First-principles data

We ran LDA on the zirconium titanate (001) surface [P2/c, #13] (7.6-Å-thick slab) (remark: doubtful: it includes the strain energy of another functional's geometry) and found that its surface energy is 1.38 J/m².
We ran TPSS on a neutral As vacancy in K2As2SnS6 [P-3] (33-atom cell, from the pure elements) (remark: doubtful: it includes the strain energy of another functional's geometry) and found that its defect formation energy is 1.59 eV.